r2SCAN+rVV10 predicts that Eu2GaSi (Amm2) has a largest atom-resolved magnetic moment of 6.82 μ_B, a μ_0M_s of 0.00 T, an abs(P(E_F)) of 0.00 % and a magnetic energy difference ΔE = E_other − E_FM (lowest-energy other order) of -12 meV per magnetic atom.
r2SCAN+rVV10 gives NpHBr2 (P63/mmc) a largest atom-resolved magnetic moment of 3.31 μ_B, a μ_0M_s of 0.00 T and a magnetic energy difference ΔE = E_other − E_FM (lowest-energy other order) of -16 meV per magnetic atom.
r2SCAN+U gives Sr16Mn7SnMo8O48 (P-1) (remark: the magnetic order is undecided) a largest atom-resolved magnetic moment of 4.17 μ_B, a μ_0M_s of 0.03 T and a magnetic energy difference ΔE = E_other − E_FM (lowest-energy other order) of -16 meV per magnetic atom.
r2SCAN meta-GGA predicts that Fe7Ti5O18 (P1) (remark: the magnetic order is undecided) has a largest atom-resolved magnetic moment of 3.71 μ_B, a μ_0M_s of 0.75 T and a magnetic energy difference ΔE = E_other − E_FM (lowest-energy other order) of -35 meV per magnetic atom.
r2SCAN meta-GGA predicts that ZrRu3O8 (Immm) (remark: the magnetic order is undecided) has a largest atom-resolved magnetic moment of 1.00 μ_B, a μ_0M_s of 0.17 T and an abs(P(E_F)) of 32 %.
r2SCAN meta-GGA gives Ba2MnO3 (C2/c) a largest atom-resolved magnetic moment of 3.60 μ_B, a μ_0M_s of 0.00 T and a magnetic energy difference ΔE = E_other − E_FM (lowest-energy other order) of -182 meV per magnetic atom.
r2SCAN+U gives BaCoO2 (P3121) a largest atom-resolved magnetic moment of 2.38 μ_B, a μ_0M_s of 0.00 T and a magnetic energy difference ΔE = E_other − E_FM (lowest-energy other order) of -74 meV per magnetic atom.
r2SCAN+U+rVV10 gives CuB4O7 (Cmcm) a largest atom-resolved magnetic moment of 0.76 μ_B, a μ_0M_s of 0.00 T and a magnetic energy difference ΔE = E_other − E_FM (lowest-energy other order) of -7 meV per magnetic atom.